We ran RPBE on r2SCAN geometries on vacancy-assisted Pd migration in niobium nitride [No. 187] (Nb-site substitutional–vacancy pair, vacancy also on the Nb site) (remark: not checked against measurements) and found that its solute-vacancy binding energy (positive if they attract) is 0.17 eV.
We ran PBEsol on r2SCAN geometries on In impurity in zirconium diboride [No. 191] (chemical potentials bounded by the elemental phases or spontaneous vacancy formation, competing compounds not considered) (remark: not checked against measurements; may not be converged with the cell's size; this route is in doubt) and found that its equilibrium activation energy of diffusion as an interstitial, from its most stable site (Zr-rich) is 10.67 eV and its equilibrium activation energy of diffusion as an interstitial, from its most stable site (B-rich) is 13.17 eV.
We ran r2SCAN on indium nitride [No. 186] (wurtzite phase, under uniaxial tensile stress in the [0001] direction) and found that its strain energy (at 20% tensile strain) is 306.0 meV/atom.
We ran HSE06 ΔSCF on r2SCAN+rVV10 geometries on a W atom (bonded to 4 N, and to O of the surface) of intact adsorbed W(NtBu)2(NMe2)2 on amorphous Al2O3 with 7.2 OH per nm² (coverage 0.45 per nm²) (remark: its lab check passed, but had no case like this; one small patch, and a learned potential made the glass; the surface is metastable, as it has a lower form; its calibration, in a metal, may not carry over; at best metastable, as a reacted form is lower; less sure for a transition metal in a compound) and found that its core-level W 4f7/2 binding energy (from the vacuum level of the adsorbate-free surface, calibrated to one measured line) is 38.81 eV.